DFT results

We ran r2SCAN on monoclinic Y6Si2AsS3 in No. 12 and found that its optical reflectivity R at 450 nm is 31 %, its optical reflectivity R at 550 nm is 33 %, its optical reflectivity R at 633 nm is 35 % and its optical reflectivity R at 650 nm is 35 %.

When Co2F5 in Cc is calculated with r²SCAN+U, the shear modulus G is 29.8 GPa, the tensile modulus is 76.8 GPa, the Poisson's ratio is 0.29, the theoretical density is 4.33 g/cc, the bulk modulus is 53.8 GPa and the universal elastic anisotropy index is 0.82.

When cubic DyMg3 in No. 225 is calculated with r2SCAN, the electronic DOS at the Fermi energy is 0.46 per eV per atom.

We ran HSE06 on GaRh2O6 in P42/mnm and found that its max abs(m) in Rh atomic spheres is 0.67 μB and its max abs(m) in O atomic spheres is 0.24 μB.

We ran r²SCAN+U+rVV10 on triclinic AgCu5Cl12 in No. 2 and found that its site-projected magnetic moment of Ag is 0.38 μB.

We ran r2SCAN on monoclinic Cs2AgF3 in No. 15 and found that its d_NN(Ag–F) is 2.15 angstrom and its d_NN(Cs–F) is 2.91 angstrom.

When ZrTa4Nb5 in P4/mmm is calculated with r2SCAN, the L* is 74, the colour parameter a* is 8, the CIELAB b* is -1 and the C* (CIELAB color) is 8.

When Ni6PtSb in Fm-3m is calculated with r2SCAN, the formation energy from the elements is -0.1 eV atom⁻¹.